| Formula | Symmetry | Method | Result |
|---|---|---|---|
| monoclinic SnPbI4 | P2/m | rev-vdW-DF2 | lattice parameter a 7.039 Å; b-axis length 4.539 Å; length of lattice vector c 7.863 Å; mass density 5.509 g/cm^3; mean NN distance 3.216 Å; interaxial angle β in the conventional cell 90.01 degrees |
| orthorhombic ordered Hf0.25Zr0.5Ti0.25O2 | C222 | rev-vdW-DF2 | computed Eg (direct) 2.912 eV |